FeMoN2 in No. 194 | DFT (r2SCAN) | Drude plasma frequency 2.35 eV | Fermi velocity vF (rms) 3.22 ×10⁵ m/s | ρ0λ product 30.7 ×10⁻¹⁶ Ω m² | smallest intraband plasma frequency 0.68 eV | largest principal value of ωp 2.84 eV | ρλ product along the best axis 21.1 ×10⁻¹⁶ Ω m²
BiGaS3 in No. 40, free carriers (electrons) | HSE06 with spin–orbit coupling | maximum power factor divided by relaxation time at 600 K with a Seebeck coefficient magnitude of at least 100 μV/K 11 ×10¹⁰ W/(m K² s)
CeFe4Al8 in No. 139 | r2SCAN with spin–orbit coupling | anisotropy constant K 0.98 MJ/m³ | magnetocrystalline anisotropy (MCA) 0.30 meV per magnetic atom
LaCuHf2N4 in Cmcm, V on Hf's site, in equilibrium with the phases into which the crystal would decompose | r2SCAN with HSE06 band edges | ΔHf (EF = E_VBM + Eg/2) 1.82 eV
coesite (SiO2) in No. 15, substitutional iron on the silicon site, 8f site, fractional coordinates 0.22, 0.41, 0.46 | r2SCAN with HSE06 band edges | (-1/-2) thermodynamic transition level below the conduction band edge 0.59 eV
CsMnIn2Br5 in No. 140 | r2SCAN with spin–orbit coupling | Mn orbital magnetic moment (spin quantization axis along c) 0.012 Bohr magnetons | orbital magnetic moment of manganese with spins along the a axis 0.016 Bohr magnetons
rhombohedral LaAlO3 in No. 167, substitutional hafnium on the aluminum site adjacent to substitutional hafnium on the aluminum site | hybrid DFT (HSE06) (remark: the host may rearrange around Hf_Al–Hf_Al(-1)) | magnetic moment (q = -1) 1 Bohr magnetons
C20H5F5 in No. 2 | r2SCAN+rVV10 | average Bader charge of H 0.05 e
Sc3TaFe8 in No. 160 | r2SCAN with spin–orbit coupling | Ta orbital magnetic moment (spin quantization axis along c) -0.022 Bohr magnetons | orbital magnetic moment of tantalum with spins along the a axis -0.031 Bohr magnetons
Ti2MnSi2 in No. 71 | r2SCAN with spin–orbit coupling | Mn orbital moment for magnetization along the b axis 0.015 Bohr magnetons | Mn orbital magnetic moment (spin quantization axis along c) 0.012 Bohr magnetons
Cs3Fe2F9 in No. 194 | r2SCAN with spin–orbit coupling | Fe orbital magnetic moment (spin quantization axis along c) 0.013 Bohr magnetons | orbital magnetic moment of iron with spins along the a axis 0.012 Bohr magnetons
SrIrGa in No. 187 | DFT (r2SCAN) | EFG Vzz (Ir) 10.5 ×10²¹ V/m² | EFG asymmetry (Ir) 0.00
Imma Zn2SnO4(101) [spinel (111)] on R-3m Ca2Pt3O8(0001) | r2SCAN+rVV10 | work of separation (WoS) 1.57 J m-2 | interface dipole potential step ΔV 0.91 eV
amorphous ZrO2, interstitial Pt, mean over sites | hybrid DFT (HSE06) (remark: this method missed its lab check; a learned potential made the glass; often inside a band) | E_vert(+3→+4) referenced to the valence band maximum -0.43 eV | unrelaxed charge transition level, energy below E_CBM, +3 → +4 in the +3 geometry 5.63 eV | E_vert(+2→+3) referenced to the valence band maximum -0.02 eV | unrelaxed charge transition level, energy below E_CBM, +2 → +3 in the +2 geometry 5.22 eV
Ba3TeS2 in No. 164 | HSE06 with spin–orbit coupling | electrical conductivity per relaxation time σ/τ of the undoped material at 900 K 2.5e-05 ×10¹⁸ per Ω m s
CuAu5Al4 in No. 71 | DFT (r2SCAN) | EFG asymmetry (Cu) 0.39
Ba2MgRhO6 in No. 225 | r2SCAN with spin–orbit coupling | Rh orbital magnetic moment (spin quantization axis along c) 0.011 Bohr magnetons | orbital magnetic moment of rhodium with spins along the a axis 0.012 Bohr magnetons | orbital magnetic moment of oxygen with spins along the a axis 0.006 Bohr magnetons
TiV2Au in No. 131 | DFT (r2SCAN) | EFG asymmetry (V) 0.39
cubic Y3Al5O12(110)/cubic PbS(110) heterointerface | r2SCAN+rVV10 with HSE06 band edges (remark: this method missed its lab check) | conduction band lineup (film measured from the substrate) 2.85 eV
Ca3Al2Ge2 in No. 71, free carriers (electrons) | HSE06 with spin–orbit coupling | absolute Seebeck coefficient S(T = 300 K) at doping level N = 1e+18 cm⁻³ -1 μV K⁻¹ | absolute Seebeck coefficient S(T = 300 K) at doping level N = 1e+19 cm⁻³ -1 μV K⁻¹ | absolute Seebeck coefficient S(T = 300 K) at doping level N = 1e+21 cm⁻³ 1 μV K⁻¹
hcp Er | B3LYP (remark: 4f moments left out) | net magnetization 0.6 μ_B/atom; vs measured: saturation moment per atom 9.1 μB (0 K)
glassy Fe52B32Co16 | DFT (r2SCAN) (remark: a learned potential made the glass; the density missed its lab check) | mean coordination by solid-angle shells 11.875 | mean bond length by solid-angle shells 2.379 Å
TaIr2Cu in No. 139 | DFT (r2SCAN) | magnitude of the Ir quadrupole coupling constant 320 MHz | highest NQR transition frequency for Ir 160 MHz
Co2S3 in No. 163 | r2SCAN with spin–orbit coupling | anisotropy constant K 0.23 MJ/m³ | magnetocrystalline anisotropy (MCA) 0.22 meV per magnetic atom